Calculated properties

DFT (PBEsol) predicts that an Au dopant on a Mg site (Au_{Mg}) in ilmenite-type MgMnO3 (1/8 substitution) has a calculated largest gap near E_F of 0.683 eV and a calculated ε(lowest unoccupied) − ε(highest occupied) of 0.000 eV.